First-principles data

Formula & Symmetry & System & Functional & Remark & Result & experimental value \\
\hline
rock salt KBr & Fm$\bar{3}$m & at 4 GPa & GW (G₀W₀@LDA) & - & calculated minimum direct band gap 7.339 eV & KBr (Fm-3m) at ambient pressure: band gap 7.6 eV \\
tetragonal TiPbO$_2$S & P4/mmm & - & r²SCAN+rVV10 & - & calculated bandgap 0.40 eV & - \\
Ta5W2C7 & R-3m & at 10 GPa & PET-OMAD-S (machine-learned potential) & - & mean atomic volume 10.4 A^3/atom & - \\
trigonal In$_4$TeSe$_2$S & P3m1 & uniaxial strain ∥ [1$\bar{1}$00]: -3.6% & PBE+D3(BJ) & - & mean atomic volume 29.4 A^3/atom & - \\
tetragonal Sn$_5$CdO$_6$ & P4mm & using the MgSn$_5$O$_6$ cell parameters & PBE+D3(BJ) & - & mean nearest-neighbor separation 2.226 Å; avg. NN distance at the Cd site (4 neighbors) 2.209 Å & - \\
Ti2Co2NiSi4 & P3m1 & -1.5% biaxial strain in the (11-20) plane & GGA-PBEsol & - & out-of-plane strain ε$_⊥$ for the (11$\bar{2}$0) orientation 1.688 % & - \\
orthorhombic Co$_2$CuGe$_2$ & Pmma & +0.8% biaxial strain parallel to (100) & GGA-PBE & - & net magnetization 0.11 μB per atom & - \\
monoclinic Al$_6$GaScN$_8$ & C2/m & -0.75% biaxial strain parallel to (100) & GGA-PBEsol & - & harmonic mean of the directional hole effective masses 0.540 m0; total energy per atom referenced to zero strain 1.501 meV/atom; average in-plane stress (tensile positive) -3.531 GPa & - \\
tetragonal ZrPbO$_2$Se & P4/mmm & at 15 GPa & GGA-PBE & doubtful: the cell may not be fully relaxed & harmonic mean of the directional hole effective masses 0.153 m0 & - \\
L12 Ni3Pt & Pm-3m & - & GGA-PBEsol & doubtful & average v$_F$ 2.403 10⁵ m/s & - \\
tetragonal LaB$_2$ & I4/mmm & - & PW91 & - & calculated bandgap 0.00 eV & - \\
trigonal AlIn$_2$As$_2$Sb & P3m1 & at 6 GPa & GGA-PBE & - & mean atomic volume 26.8 A^3/atom & - \\